Simulation summary

α-alumina, complex of a Ge-for-Al substitution and a Zn-for-Al substitution, charge +1, spin 1/2, about C1 symmetry, nucleus: O with 3 Al at 1.86 to 1.95 Å and 1 Zn at 1.92 Å, 3.93 Å from the atom with the most spin
functional: r2SCAN on HSE06 geometries
¹⁷O nuclear quadrupole coupling e²Qq/h: -3.89 MHz
local spin population from Voronoi analysis: 0.156 electrons

monoclinic hafnium oxide (P2_1/c, no. 14), Os-for-Hf substitution, charge -3, spin 1/2, about C1 symmetry, nucleus: O with 3 Hf at 2.05 to 2.14 Å, 3.21 Å from the atom with the most spin
functional: r2SCAN on HSE06 geometries
remark: this charge is never the stable one
¹⁷O nuclear quadrupole coupling e²Qq/h: 0.82 MHz
local spin population from Voronoi analysis: 0.006 electrons

HZO (HfZrO4) (Pc, no. 7), complex of a F-for-O substitution and a Ti-for-Hf substitution, polar orthorhombic phase, Hf and Zr in alternate (001) planes, charge +2, spin 1/2, on the O site with 1 Hf and 2 Zr at a mean 2.11 Å, about C1 symmetry, nucleus: O with 1 Ti at 1.88 Å, 1 Zr at 2.28 Å and 1 Hf at 2.53 Å, 2.22 Å from the atom with the most spin
functional: r2SCAN on HSE06 geometries
¹⁷O nuclear quadrupole coupling e²Qq/h: -5.35 MHz
local spin population from Voronoi analysis: 0.395 electrons